Simulation summary

formula & space group & method & remark & result \\
\hline
CuZn$_2$WO$_6$ & P1 & DFT-r2SCAN & - & C$_{24}$ 5.4 GPa; C$_{25}$ 31.5 GPa; C$_{26}$ -12.7 GPa; C$_{34}$ 7.6 GPa; C$_{35}$ 22.4 GPa; C$_{36}$ 2.7 GPa \\
VGa$_2$Al & I-4m2 & DFT-r2SCAN & - & C$_{11}$ 251 GPa; C$_{12}$ 106 GPa; C$_{13}$ 51.0 GPa; C$_{33}$ 276 GPa; C$_{44}$ 94.6 GPa; C$_{66}$ 134 GPa \\
Y$_3$Cu$_2$Au & P-3m1 & DFT-r2SCAN & - & D(E$_F$) with spin-orbit interaction 0.48 per eV per atom \\
Rb$_3$Pm$_2$AcSe$_6$ & C2/m & r2SCAN+rVV10 shifted to the HSE06 gap & 4f levels left out & photon energy hν at the 1 per micron onset of direct absorption 3.30 eV; calculated onset energy in excess of the band gap E$_g$ 0.42 eV; photon energy hν at the 10 per micron onset of direct absorption 3.45 eV; absorption coefficient at 589 nm from direct transitions 0.00 per μm; ideal solar cell efficiency η (thickness L = 0.5 μm, direct absorption) 2.0 % \\
LaErO$_3$ & Pnma & DFT-r2SCAN & 4f levels left out & calculated bandgap energy 5.00 eV \\
BaSb$_2$S$_4$ & P2$_1$/c & r2SCAN+rVV10 & - & density of states effective mass for electrons 1.5 m_e; effective density of states at the conduction band edge at 300 K 4.8e+19 per cm³; energy of the next conduction band above the lowest one 0.00 eV; effective mass of holes 1.8 m_e; density-of-states mass m$_d$* for holes 2.7 m_e; 300 K effective density of valence-band states N$_V$ 1.1e+20 per cm³ \\
Cs2AgCrBr6 & Fm-3m & r2SCAN+U+rVV10 & - & Cs 5p electron count per atom (filled states) 6.0; occupied Cs 5p band center relative to the valence band maximum -6.62 eV; Ag 4d electron count per atom (filled states) 9.9; occupied Ag 4d band center relative to the valence band maximum -2.31 eV; Cr 3d electron count per atom (filled states) 4.5; occupied Cr 3d band center relative to the valence band maximum -2.16 eV \\
Pd$_7$GaP$_2$Te$_2$ & I4/mmm & DFT-r2SCAN & - & CIE L* 87; CIELAB a* -2; yellowness (b*) 4; C*$_{ab}$ 5 \\
BiSbO$_3$ & Pnnm & r2SCAN+rVV10 & - & Bi 6s electron count per atom (filled states) 1.6; occupied Bi 6s band center relative to the valence band maximum -8.26 eV; Bi 6p electron count per atom (filled states) 1.5; occupied Bi 6p band center relative to the valence band maximum -3.36 eV; Sb 5s electron count per atom (filled states) 1.5; occupied Sb 5s band center relative to the valence band maximum -5.77 eV \\
Li$_3$Ca$_3$Bi$_2$Sb & P-62m & r2SCAN+rVV10 & - & valence-band separation E$_{v1}$ − E$_{v2}$ 0.00 eV \\
KMnAlH$_6$ & P-6m2 & DFT-r2SCAN & - & volume per atom 10.3 A^3/atom \\
Ra2AmMoO6 & Fmmm & r2SCAN+U & One compound that might be among its lowest competing phases, Am5Mo3O16 (structure by analogy, space group Pn-3n, with 96 atoms in its primitive cell), went uncalculated, so the energy above the hull may be too low & formation energy relative to the convex hull 0.0 meV/atom \\
SrTe3O8 & P42/m & DFT-r2SCAN & - & compression modulus 97 GPa \\
NaTa$_3$N$_5$ & Cmcm & DFT-r2SCAN & - & Re(ε) at 633 nm 4.5; ε″(633 nm) 3.8 \\
ThNb$_3$O$_9$ & P2$_1$/m & DFT-r2SCAN & - & Th 6d electron count per atom (filled states) 1.3; normalized first moment of the occupied Th 6d projected density of states about E$_F$ -6.52 eV; Th 5f electron count per atom (filled states) 0.6; normalized first moment of the occupied Th 5f projected density of states about E$_F$ -5.34 eV; Nb 4d electron count per atom (filled states) 2.6; normalized first moment of the occupied Nb 4d projected density of states about E$_F$ -6.37 eV \\
Sc$_3$BS$_6$ & Cmc2$_1$ & DFT-HSE06 & - & calculated bandgap energy 2.44 eV \\
Ca$_2$AsH & P4/nmm & DFT-r2SCAN & - & H quadrupolar coupling magnitude 0.0031 MHz; highest H NQR frequency 0.0023 MHz \\
Cs2KIrCl6 & Fm-3m & DFT-HSE06 & - & calculated bandgap energy 3.55 eV \\
Cs$_3$AcU$_2$S$_9$ & P-3m1 & r2SCAN shifted to the HSE06 gap+SOC & - & calculated onset energy in excess of the band gap E$_g$ 0.12 eV; photon energy hν at the 10 per micron onset of direct absorption 1.40 eV; absorption coefficient at 589 nm from direct transitions 15 per μm; ideal solar cell efficiency η (thickness L = 0.5 μm, direct absorption) 28.8 % \\
YBiMg$_2$O$_6$ & R3 & DFT-HSE06 & - & calculated bandgap energy 3.40 eV \\
Sr$_3$Mg$_2$In & P-3m1 & DFT-r2SCAN & - & V$_{zz}$ at the In nucleus 0.11 ×10²¹ V/m²; asymmetry parameter η of the In EFG tensor 0.00; In quadrupolar coupling magnitude 2.06 MHz; highest In NQR frequency 0.344 MHz \\
ScZn$_{11}$Al & C2/m & DFT-r2SCAN & - & Sc 3d electron count per atom (filled states) 2.4; normalized first moment of the occupied Sc 3d projected density of states about E$_F$ -1.72 eV; Zn 3d electron count per atom (filled states) 10; normalized first moment of the occupied Zn 3d projected density of states about E$_F$ -8.03 eV; Al 3p electron count per atom (filled states) 3.6; normalized first moment of the occupied Al 3p projected density of states about E$_F$ -4.40 eV \\
AlCrV2O6 & R3 & r2SCAN+U & - & V$_{zz}$ at the Al nucleus 0.37 ×10²¹ V/m²; asymmetry parameter η of the Al EFG tensor 0.00; Al quadrupolar coupling magnitude 1.32 MHz; highest Al NQR frequency 0.397 MHz; V$_{zz}$ at the Cr nucleus -0.29 ×10²¹ V/m²; asymmetry parameter η of the Cr EFG tensor 0.00 \\
ZrV$_3$S$_6$ & P6$_3$22 & DFT-r2SCAN & - & nearest-neighbour V–S distance 2.41 Å; nearest-neighbour Zr–S distance 2.55 Å \\